DFT results

PBEsol ΔSCF on r2SCAN+rVV10 geometries predicts that a Cl atom (bonded to Si, and to Ir of the surface) of intact adsorbed Si2Cl6 on Ir(111) slab with a p(2×2) array of O adatoms in threefold fcc positions (¼ monolayer) (adsorption density 0.98 nm⁻²) (remark: its lab check passed, but had no case like this; at best metastable, as a reacted form is lower) has a core-level Cl 2p3/2 binding energy (from the Fermi level, calibrated to one measured line) of 199.53 eV.
ωB97X-D3(BJ) predicts that gaseous VOCl⁺ (doublet, cation of: chlorooxovanadium) has a Hirshfeld charge on the V atom of 1.11 e, a Hirshfeld charge on the O atom of -0.13 e, a Hirshfeld charge on the Cl atom of 0.02 e, a Hirshfeld spin population on the V atom of 1.06, a Hirshfeld spin population on the O atom of -0.12 and a Hirshfeld spin population on the Cl atom of 0.06.
PBE0-D3(BJ)//ωB97X-D3(BJ) predicts that the gas-phase dissociative electron attachment e⁻ + GeMe2(NMe2) → GeMe2⁻ + NMe2 (remark: not checked against measurements) has a thermochemical threshold energy at 0 K of 1.46 eV.
rev-vdW-DF2 gives ZrBr2 adsorbed on Si-terminated ZrSi2(021) (axes c < a < b) (remark: this method missed its lab check) a formation energy (against Zr(s), HBr(g) and H2(g)) of -4.64 eV.
optB88-vdW//rev-vdW-DF2 gives the reaction N2H4* → 2 NH2* on Mo(110) precovered with 1.7 (Cp) per nm² (1.75 nm² cell) (remark: the same calculation in rev-vdW-DF2 missed its lab check on clean surfaces' barriers; any barrier to entering the layer is left out) an energy of the transition state relative to the gas-phase reactant of -1.22 eV.
r2SCAN+rVV10 gives the reaction EtI → I* + C2H5* (EtI = iodoethane) on bare Cu(111) slab (supercell area of 0.88 nm²) a C-I distance at the transition state (a bond that the reaction breaks) of 2.71 Å, a lower bound on the transition state's imaginary frequency of 169 cm-1 and a zero-point correction to the transition-state energy (relative to the separated reactants) of -0.10 eV.
r2SCAN-D4//ωB97X-D3(BJ) predicts that the gas-phase oxidative addition RhCl(PF3)2 + CH4 → RhH(CH3)Cl(PF3)2 (remark: the same calculation in ωB97M-V missed its lab check on transition metals' reaction enthalpies) has a reaction enthalpy at 298 K of 28.4 kJ/mol.
r2SCAN+rVV10 predicts that tetrakis(dimethylamido)hafnium adsorbed on a full inhibitor layer of acetylacetone (enol) (bound by Hacac + OH* → C5H7O2* + H2O; 2.8 per nm²) on Cu2O(100) surface bearing 5.6 bridging OH groups per nm², representing the native oxide of copper (supercell area of 1.43 nm²) has a shortest distance from the molecule's Hf to an inhibitor's H of 3.39 Å, a height of the precursor's Hf above the undisturbed layer's top heavy atom of 3.2 Å and a net Bader charge of the adsorbed molecule of 0.02 e.